Calculated properties

* cubic yttrium(III) oxide, Y monovacancy, Y site type: 6 × O at mean 2.28 Å, spin polarization 3 μB at q = +2 and 2 μB at q = +1: HISS (remark: the spin is unsure; from an extrapolated curve; such barriers missed their lab check, and real ones can be far lower) classical barrier for electron capture at charge state +2 (configuration-coordinate diagram) 2.35 eV
* alpha-aluminium oxide, complex formed by a C substitutional on O and an O monovacancy, M_tot = 0 μ_B at q = 0, M_tot = 1 μ_B at q = -1: HSE06 (remark: a lower electronic state was found; such barriers missed their lab check, and real ones can be far lower) classical barrier for electron capture at charge state 0 (configuration-coordinate diagram) 0.53 eV, Marcus barrier for electron capture in charge state 0 0.54 eV, non-radiative hole-capture barrier by Marcus theory, starting from charge state -1 2.28 eV
* low quartz (silicon dioxide), complex formed by a P substitutional on Si and a Si monovacancy, M_tot = 2 μ_B at q = +1, M_tot = 1 μ_B at q = 0: r2SCAN (remark: one vibration describes it poorly; from an extrapolated curve; such barriers missed their lab check, and real ones can be far lower) classical hole trapping barrier from configuration-coordinate potential energy curves, defect charge 0 before capture 0.03 eV
* rock-salt magnesia, Re substitutional on Mg, M_tot = 1 μ_B at q = 0, M_tot = 0 μ_B at q = -1: DD-r2SCAN (remark: such barriers missed their lab check, and real ones can be far lower) classical barrier for electron capture at charge state 0 (configuration-coordinate diagram) 0.08 eV, Marcus barrier for electron capture in charge state 0 0.08 eV
* InGaZnO4 [P2/m], Al on Zn's site next to interstitial O, with its cations ordered, net spin 0 μB at charge +1 and 1 μB at charge 0, in a metastable form at charge +1: HISS (remark: a lower electronic state was found; one charge is never the lowest (negative U); such barriers missed their lab check, and real ones can be far lower) classical hole trapping barrier from configuration-coordinate potential energy curves, defect charge 0 before capture 0.05 eV
* wurtzite aluminium nitride, complex formed by a Hf substitutional on Al and a N monovacancy, M_tot = 1 μ_B at q = +1, M_tot = 2 μ_B at q = 0: HISS (remark: such barriers missed their lab check, and real ones can be far lower) classical barrier for electron capture at charge state +1 (configuration-coordinate diagram) 1.42 eV, Marcus barrier for electron capture in charge state +1 1.25 eV
* rutile titania [P42/mnm, tetragonal], Fe substitutional on Ti, M_tot = 4 μ_B at q = +2, M_tot = 3 μ_B at q = +1: HSE06 (remark: one charge is never the lowest (negative U); the spin is unsure; depends on the cell's size; the host also self-traps holes; from an extrapolated curve; such barriers missed their lab check, and real ones can be far lower) classical hole trapping barrier from configuration-coordinate potential energy curves, defect charge +1 before capture 0.06 eV, non-radiative hole-capture barrier by Marcus theory, starting from charge state +1 0.06 eV
* monoclinic HfO2 [P21/c], Ti on Hf's site next to interstitial N, net spin 1 μB at charge 0 and 0 μB at charge -1: DD-r2SCAN (remark: one charge is never the lowest (negative U); such barriers missed their lab check, and real ones can be far lower) classical barrier for electron capture at charge state 0 (configuration-coordinate diagram) 0.73 eV, Marcus barrier for electron capture in charge state 0 0.63 eV
* wurtzite gallium(III) nitride, complex formed by a S substitutional on N and a N monovacancy, M_tot = 1 μ_B at q = +1, M_tot = 0 μ_B at q = 0: HISS (remark: such barriers missed their lab check, and real ones can be far lower) classical barrier for electron capture at charge state +1 (configuration-coordinate diagram) 0.03 eV, Marcus barrier for electron capture in charge state +1 0.03 eV, classical hole trapping barrier from configuration-coordinate potential energy curves, defect charge 0 before capture 2.16 eV, non-radiative hole-capture barrier by Marcus theory, starting from charge state 0 1.44 eV
* ZrSiO4 [I41/amd], vacancy of Zr, net spin 1 μB at charge -1 and 0 μB at charge -2: DD-r2SCAN (remark: one charge is never the lowest (negative U); the carrier changes its orbital on the way; from an extrapolated curve; such barriers missed their lab check, and real ones can be far lower) classical hole trapping barrier from configuration-coordinate potential energy curves, defect charge -2 before capture 0.10 eV
* zincite (zinc(II) oxide), Te substitutional on O, M_tot = 1 μ_B at q = +1, M_tot = 0 μ_B at q = 0: HISS (remark: from an extrapolated curve; such barriers missed their lab check, and real ones can be far lower) classical hole trapping barrier from configuration-coordinate potential energy curves, defect charge 0 before capture 0.16 eV
* 4H-carborundum [P63mc, hexagonal], complex formed by a Sc substitutional on Si and a C interstitial, at the k site of Si, total magnetic moment 0 μ_B for q = +3 and 1 μ_B for q = +2: HISS (remark: the same atoms are lower as another defect; one charge is never the lowest (negative U); an unsure charge correction; such barriers missed their lab check, and real ones can be far lower) classical hole trapping barrier from configuration-coordinate potential energy curves, defect charge +2 before capture 0.00 eV, non-radiative hole-capture barrier by Marcus theory, starting from charge state +2 0.00 eV
* diamond cubic elemental silicon, complex formed by an Al substitutional and C at an interstitial site, total magnetization (μB): 1 for q = 0, 0 for q = -1, metastable minimum for q = 0: HISS (remark: from an extrapolated curve; such barriers missed their lab check, and real ones can be far lower) classical hole trapping barrier from configuration-coordinate potential energy curves, defect charge -1 before capture 1.45 eV
* hafnium zirconate (HfZrO4) [Pc, monoclinic], La substitutional on Hf, M_tot = 1 μ_B at q = 0, M_tot = 0 μ_B at q = -1: HSE06 (remark: the same atoms are lower as another defect; such barriers missed their lab check, and real ones can be far lower) classical barrier for electron capture at charge state 0 (configuration-coordinate diagram) 1.50 eV
* baddeleyite (zirconium oxide), Sb substitutional on Zr, M_tot = 0 μ_B at q = +1, M_tot = 1 μ_B at q = 0: HSE06 (remark: one charge is never the lowest (negative U); from an extrapolated curve; such barriers missed their lab check, and real ones can be far lower) classical barrier for electron capture at charge state +1 (configuration-coordinate diagram) 0.03 eV
* beta-gallia, complex formed by a Mg substitutional on Ga and a Ga monovacancy, Ga sites with 4 O ligands, mean bond length 1.84 Å, and 4 O ligands, mean bond length 1.84 Å, net spin moment 1 μB when the charge is +1 and 2 μB when it is 0, metastable geometry at charge 0: r2SCAN (remark: the same atoms are lower as another defect; one charge is never the lowest (negative U); the pair isn't bound at some charges; from an extrapolated curve; such barriers missed their lab check, and real ones can be far lower) classical barrier for electron capture at charge state +1 (configuration-coordinate diagram) 0.12 eV, Marcus barrier for electron capture in charge state +1 0.09 eV
* c-indium sesquioxide, N substitutional on O, M_tot = 0 μ_B at q = +5, M_tot = 1 μ_B at q = +4: r2SCAN (remark: it has rearranged away from the named sites; an unsure charge correction; one charge would lose its carrier to a band; the same atoms are lower as another defect; from an extrapolated curve; such barriers missed their lab check, and real ones can be far lower) classical barrier for electron capture at charge state +5 (configuration-coordinate diagram) 0.31 eV, Marcus barrier for electron capture in charge state +5 0.33 eV
* alpha-quartz germanium oxide [P3121, trigonal], O monovacancy, total magnetization (μB): 1 for q = +1, 0 for q = 0, metastable minimum for q = 0: HISS (remark: one charge is never the lowest (negative U); such barriers missed their lab check, and real ones can be far lower) classical barrier for electron capture at charge state +1 (configuration-coordinate diagram) 0.17 eV, Marcus barrier for electron capture in charge state +1 0.16 eV, classical hole trapping barrier from configuration-coordinate potential energy curves, defect charge 0 before capture 2.09 eV, non-radiative hole-capture barrier by Marcus theory, starting from charge state 0 1.52 eV
* β-Si3N4 [P63/m], vacancy of N next to interstitial H, on the N site with 3 Si neighbours at a mean 1.74 Å, net spin 1 μB at charge -1 and 0 μB at charge -2, in a metastable form at charge -2: r2SCAN (remark: one charge is never the lowest (negative U); such barriers missed their lab check, and real ones can be far lower) classical barrier for electron capture at charge state -1 (configuration-coordinate diagram) 0.06 eV, Marcus barrier for electron capture in charge state -1 0.06 eV, non-radiative hole-capture barrier by Marcus theory, starting from charge state -2 1.33 eV